Simulation summary

| Crystal | Symmetry | System | Method | Remark | Result |
|---|---|---|---|---|---|
| Th3ScAs4 | Pm-3m, no. 221 | - | PET-MAD-S 1.6 (machine-learned potential) | - | incompressibility 92 GPa |
| GeSi11 | Cm, no. 8 | neutral silicon vacancy (VSi) (site 11 of 11), 36-atom cell, Ge-rich | r²SCAN | doubtful | ΔEf 3.7 eV |
| In6Se5S | Cm | sheet, 2 layers | PBE+D3(BJ) | doubtful | electron affinity 4.7 eV |
| molybdenum mononitride | P6_3/mmc, no. 194 | - | BLYP | - | N(E) within ~0.4 eV of EF 0.424 states/eV per atom |